Simulation summary

crystal; space group; case; functional; calculated energy gap [eV]; measured
(100) α-cristobalite silicon dioxide surface; P4₁2₁2, no. 92; slab thickness = 7.4 Å; HSE06@PBE; 7.52; bulk SiO2 (amorphous, fused silica): band gap 9.0 eV (298 K)
HfZrTi2O8; C222; -; r2SCAN+rVV10; 2.68; -